* Na₂AgAs [Cmcm], gap: HSE06, wavelength: 589, thickness: 500: r²SCAN+rVV10 with independent particles and HSE06's gap ion-clamped dielectric constant within the independent-particle approximation (IPA) 9.84